{"compound": "ZrSiC2(11-20) surface", "space_group": "R3m", "system": "6.6 Å film", "method": "DFT (PBEsol)", "surface energy γ [J/m²]": 1.5}
{"compound": "Ni2B(101) surface", "space_group": "I4/mcm", "system": "6.4 Å film", "method": "DFT (PBEsol)", "surface energy γ [J/m²]": 2.7}
{"compound": "trigonal ZrLi2F6(10-10) surface", "system": "17.2 Å film", "method": "DFT (PBEsol)", "surface energy γ [J/m²]": 0.3}
{"compound": "Sn2Ag2Co(11-20) surface", "space_group": "P-6m2", "system": "4.4 Å film", "method": "DFT (PBEsol)", "surface energy γ [J/m²]": 1.0}
{"compound": "Al2PtCo(001) surface", "space_group": "P2_1", "system": "4.7 Å film", "method": "DFT (PBEsol)", "surface energy γ [J/m²]": 2.0}
{"compound": "CoLaSi(100) surface", "space_group": "P4/nmm", "system": "10.0 Å film", "method": "optB86b-vdW", "remark": "doubtful: it includes the strain energy of another functional's geometry", "surface energy γ [J/m²]": 1.4}
{"compound": "rock salt CaO(110) surface", "space_group": "Fm-3m", "system": "3.4 Å film", "method": "PBE+D3(BJ)", "remark": "doubtful: it includes the strain energy of another functional's geometry", "surface energy γ [J/m²]": 1.5, "experimental value": "CaO (Fm-3m): mean surface energy = 1.31 J/m² (296 K, total surface energy, heat of solution)"}
{"compound": "Zn2CdTe3(11-20) surface", "space_group": "P3m1", "system": "6.7 Å film", "method": "DFT (PBE)", "surface energy γ [J/m²]": 0.2}
{"compound": "ZrNb3C2N2", "space_group": "P3m1", "system": "(11-20) surface, 4.6 Å film", "method": "DFT (PBEsol)", "surface energy γ [J/m²]": 3.2}
{"compound": "BaFe2P2", "space_group": "I4/mmm", "system": "(100) surface, 7.6 Å film", "method": "PET-OMat-S (machine-learned potential)", "surface energy γ [J/m²]": 1.3}
{"compound": "Cu2Co(100) surface", "space_group": "C2/m", "system": "12.2 Å film", "method": "MACE-MPA-0 (machine-learned potential)", "surface energy γ [J/m²]": 1.8}
{"compound": "ε-Ti2N(100) surface", "system": "12.3 Å film", "method": "DFT (PBE)", "remark": "doubtful: it includes the strain energy of another functional's geometry", "surface energy γ [J/m²]": 2.8}
{"compound": "ZrPtSi", "space_group": "F-43m", "system": "(110) surface, 8.7 Å film", "method": "PET-OMAD-S (machine-learned potential)", "surface energy γ [J/m²]": 2.1}
{"compound": "Co3Fe(111) surface", "space_group": "Pm-3m", "system": "4.0 Å film", "method": "DFT-LDA", "remark": "doubtful: it includes the strain energy of another functional's geometry", "surface energy γ [J/m²]": 2.8}
{"compound": "SnCu2S3(010) surface", "space_group": "Cc", "system": "11.4 Å film", "method": "PBE+U", "remark": "doubtful: it includes the strain energy of another functional's geometry", "surface energy γ [J/m²]": 0.5}
{"compound": "FeB(001) surface", "space_group": "Cmcm", "system": "7.4 Å film", "method": "PET-OMat-S (machine-learned potential)", "surface energy γ [J/m²]": 3.0}